crystal	space group	theory	result
FeGaCrO$_4$ (iron gallium chromium oxide)	#74	r2SCAN+U	largest local moment 3.34 Bohr magnetons; magnetization 0.00 T; energy by which FM order is favored over the best competing order -27 meV per magnetic atom
Y2ZrC2	P-3m1	DFT (r2SCAN)	computed VBM–CBM gap 0.0 eV
Ni$_{15}$O$_{32}$Si$_8$V	#166	r2SCANh	r2SCANh band gap 1.96 eV
PdHfF$_8$ (palladium hafnium fluoride)	#12	r2SCAN+rVV10	density ρ 5.80 g/cm³; formation energy with respect to competing phases 153 meV/atom; cohesive energy 4.42 eV per atom